First-principles data

Within MACE-MPA-0 (machine-learned potential), Ge₂LaNi₂Ta in No. 164 is found to have a VRH shear modulus G of 59.03 GPa, a Young's modulus (Voigt–Reuss–Hill average) of 151.3 GPa, a C11 of 226.8 GPa, a C12 of 88.38 GPa, a C13 of 68.34 GPa and a C33 of 156.7 GPa.
Within DFT-PBEsol, CdO₈S₂Sr in No. 148 is found to have a VRH shear modulus G of 28.32 GPa, a Young's modulus (Voigt–Reuss–Hill average) of 73.58 GPa, a C11 of 107.8 GPa, a C12 of 51.04 GPa and a C13 of 43.23 GPa.
B₂Se₄Sr in No. 66 was studied in DFT-PBEsol, where its VRH shear modulus G equals 23.11 GPa, its Young's modulus (Voigt–Reuss–Hill average) equals 58.07 GPa, its Poisson's ratio ν_H in the Hill approximation equals 0.257, its v_L (polycrystal) equals 3.918 km s⁻¹ and its polycrystalline transverse sound velocity equals 2.242 km s⁻¹.
Within PET-OMat-S (machine-learned potential), Ir₁₀MoTa in No. 12 is found to have a VRH shear modulus G of 193.9 GPa, a Young's modulus (Voigt–Reuss–Hill average) of 485.2 GPa, a frequency of the highest optical mode at Γ in the computed cell of 212.5 cm-1, an energy of mixing ΔE_mix (reference states: MoIr₅ and TaIr₅, both in space group Cmmm) of 0.671 meV per atom, a Poisson's ratio ν_H in the Hill approximation of 0.251 and a v_L (polycrystal) of 5.328 km s⁻¹.